Calculated properties

With DFT (r2SCAN), we obtain for the (211) surface of Pd8In [I4/mmm] a work function of 4.71 eV.
With DFT (r2SCAN), we obtain for MoN [P6₃/mmc, hexagonal] an energy of formation of -0.50 eV per atom. Measurements on MoN (phase not stated) find a formation enthalpy of -17 kcal/mol.
Calculations on NaIO₃ [Pnma, orthorhombic] with hybrid DFT (HSE06) yield a calculated least direct gap of 5.36 eV.
Calculations on BaSm2NiO5 [Immm] with r²SCAN+U yield a density of 7.40 g/cm³ and an energy above competing phases of -5 meV/atom.
Calculations on KSbO2 [C2/c] with hybrid DFT (HSE06) yield a calculated least direct gap of 2.93 eV.
With DFT (r2SCAN), we obtain for the (21-30) surface of ZrMn2 [P63/mmc] a work function of 3.79 eV.
Calculations on Lu₂V₂O₇ [P-1, triclinic] with r²SCAN+U yield a shear modulus of 44 GPa and a Young's modulus of 118 GPa.
Calculations on CuAsTe [Pnma] with r²SCAN+rVV10 yield a net moment of 0.00 μB per atom.